[harmonic transition-state theory on RPBE//rev-vdW-DF2] the reaction cyclo[CH2CH2CH2CH2CH2]* → cyclo[CH2CH2CH2CH2CH]* + H* on Al-terminated NiAl(100): log10 kb (s⁻¹ per site, unit coverages) at 300 °C = 0.7, log10 of the probability of reaction per surface impingement from the gas at 300 °C = -13.5
[binary-encounter-Bethe (BEB) theory on G0W0 levels//ωB97X-D3(BJ)] gaseous PH2(NCO), name: (isocyanato)phosphine (remark: not checked against measurements): electron kinetic energy at the ionisation cross-section peak (E_peak) = 78 eV
[RPBE on r²SCAN geometries] AlSc in Pm-3m, cubic, vacancy-mediated Sn diffusion, starting from Sn on Sc's site and a vacancy of Sc, whose lowest pair has Sn moved to Al's site, rich limits set by the pure elements or spontaneous vacancies, ignoring other compounds (remark: the same calculation in r2SCAN missed its lab check; the whole cell distorts, so it may depend on the cell's size; may not be converged with the cell's size; an upper bound; diffusion in real samples may be far faster): Ea for diffusion, equilibrium cv, Sc-rich = 1.85 eV, Ea for diffusion, equilibrium cv, Al-rich = 0.99 eV
[r2SCAN meta-GGA] c-Ge (Fd-3m) containing 1.4×10²¹ Be atoms per cm³ on lattice sites (3.12 at.%), periodic array of neutral dopants, at the undoped r2SCAN lattice: mean Δa/a0 (free cell) = -0.508 %, dopant lattice expansion coefficient β = (Δa/a)/N = -3.72 Å3
[HSE06 hybrid DFT] C in Fd-3m, Au on C's site, charge 0, spin 3/2, about Td symmetry, nucleus: C with 4 C at 1.52 to 1.55 Å, 3.94 Å from the atom with the most spin, mean of 12 alike: isotropic ¹³C hyperfine coupling constant = 11.7 MHz, b(¹³C) (where A∥ = a + 2b) = 1.40 MHz, N↑ − N↓ in the atom's Voronoi cell = 0.032 electrons, atomic s spin population ρs (PAW sphere) = 0.005 electrons, p-orbital spin population in the atom's PAW sphere = 0.019 electrons
[DD-PBE0 on HSE06 geometries] m-O2Zr, Os replacing Zr, charge +3, spin 1/2, about C1 symmetry, nucleus: Zr with 7 O at 2.04 to 2.30 Å, 3.48 Å from the atom with the most spin (remark: hardly checked against measurements for such a metal; the isotropic part lacks core polarization): ⁹¹Zr anisotropic hyperfine coupling constant b (A∥ = a + 2b) = -2.11 MHz
[HSE06 hybrid DFT] alpha-quartz O2Si, complex of Li at an interstitial site and C replacing O, charge 0, spin 1/2, about C1 symmetry, nucleus: O with 2 Si at 1.60 Å, 2.79 Å from the atom with the most spin: isotropic hyperfine parameter a for ¹⁷O = -3.41 MHz, axial component of the ¹⁷O hyperfine tensor, (A∥ − A_iso)/2 = -3.14 MHz, ¹⁷O quadrupolar coupling constant CQ = -5.71 MHz, asymmetry parameter of the electric-field-gradient (EFG) tensor = 0.24, N↑ − N↓ in the atom's Voronoi cell = 0.017 electrons, atomic s spin population ρs (PAW sphere) = 0.001 electrons
[BEEF-vdW on rev-vdW-DF2 geometries] clean Ag(111), ordered monolayer of the thiol C7H8S (R-SH → RS* + ½ H2, R = benzyl), 3.47 molecules per nm², 1 per cell (remark: not checked against measurements): WF of the uncoated surface = 4.68 eV
[PBE0-D3(BJ)/SMD//B3LYP-D4] Si–C bond cleavage by HF in the low-k organosilicate cluster model Si(OH)3-CH3 in aqueous solution, 2 further explicit waters, etchant at 1 mol/L, associative path (remark: this method missed its lab check; the change with temperature is unreliable): log10 of the Eyring rate constant per bond (s⁻¹) at 80 °C and 1 M etchant = -13.3
[LAK on r²SCAN geometries] amorphous Ga-Zn oxide (Ga:Zn = 2:1), O atom (bonded to 3 Ga and 1 Zn; 3.51 Å from the defect) at interstitial H (charge +1; as a hydroxyl; nearest metals Ga at 2.4 Å, Zn at 2.5 Å, Ga at 2.6 Å, Ga at 3.0 Å and Ga at 3.1 Å) (remark: such values missed their lab check; a learned potential made the glass): ¹⁷O quadrupole coupling C_Q (eQV_zz/h) = 2.06 MHz
[HSE06 on r²SCAN geometries] amorphous oxide of In and Ga in the atomic ratio 1:2, Ga atom (neighbours O at 1.83, 1.83 and 1.91 Å; nearest metal Ga at 2.68 Å; 4.28 Å from the defect) with the most spin in its sphere at an O vacancy holding one H (charge 0; as H on metal; the missing O was bonded to 4 Ga; nearest metals Ga at 1.7 Å, Ga at 2.0 Å, Ga at 2.1 Å, Ga at 2.1 Å and Ga at 3.3 Å) (remark: not checked against measurements; a learned potential made the glass; this method's Ga and In couplings were 30 to 70% too small in two measured radicals; the isotropic part lacks core polarization; this form is never the stable one in HSE06): A_iso(⁶⁹Ga) = 1588 MHz, smallest-magnitude principal value of the ⁶⁹Ga hyperfine tensor = 1515 MHz, principal ⁶⁹Ga hyperfine coupling constant of intermediate magnitude = 1521 MHz, principal ⁶⁹Ga hyperfine coupling constant of largest magnitude = 1729 MHz
[DD-PBE0 on HSE06 geometries] monoclinic HfO2, complex of Sn replacing Hf and Lu replacing Hf, charge 0, spin 1/2, about C1 symmetry, nucleus: Lu with 7 O at 2.13 to 2.39 Å, part of the defect, 4.5 Å from the atom with the most spin: N↑ − N↓ in the atom's Voronoi cell = 0.010 electrons